First-principles data

Compound & Case & Method & Remark & Lone α-In$_2$Se$_3$-type Ga$_2$Te$_3$ layer potential step magnitude on this lattice [V] \\
\hline
a bilayer of α-In2Se3-type Ga2Te3 (fourfold side down) on α-In2Se3-type Ga2Te3 (fourfold side up) sliding from AcBbA BaAcB to AcBbA CbBaC stacking & sites lettered from the bottom, anions in capitals & r²SCAN+rVV10 & not checked against measurements & 0.88 \\